Computed values

| Crystal | System | Method | Remark | Result |
|---|---|---|---|---|
| bare Ru(0001) slab | reaction Ru(chd)(CO)3 → Ru(chd)(CO)2* + CO* (Ru(chd)(CO)3 = tricarbonyl(1,3-cyclohexadiene)ruthenium) at a full inhibitor layer of pyridine (bound by pyridine → pyridine*; 2.5 per nm²), in-plane cell area 1.57 nm² | r2SCAN+rVV10 | not checked against measurements; the inhibitors move aside, over an unknown barrier; the top may be a constrained point on the way into the layer | ETS − E(separated reactants) 0.39 eV; ETS(inhibited) − ETS(uninhibited), each at its best site 4.46 eV |
| a-SiO2 slab with 4.1 surface OH per nm² | reaction O-H* + MoCl5 → O-MoCl4* + HCl at a full inhibitor layer of acetic acid (bound by AcOH + OH* → C2H3O2* + H2O; 3.4 per nm²), less one molecule per cell,, in-plane cell area 1.45 nm² | optB88-vdW//r2SCAN+rVV10 | not checked against measurements; one patch of a glass that a learned potential made; the slab has a lower form | ETS − E(separated reactants) 0.01 eV; activation barrier from the adsorbed state 1.15 eV; ETS(inhibited) − ETS(uninhibited), each at its best site 0.63 eV; ΔE_rxn (separated reactants → adsorbed products) -0.60 eV; energy of the separated products relative to the separated reactants -0.33 eV |